Simulation summary

Formula	Space group	Method	Remark	Highest phonon wavenumber at q = 0 (without LO–TO splitting) [cm-1]
MgTe	P3m1, no. 156	DFT (r2SCAN)	without LO-TO splitting	283
MoPd₃	I4/mmm, no. 139	MACE-MPA-0 (machine-learned potential)	without LO-TO splitting	172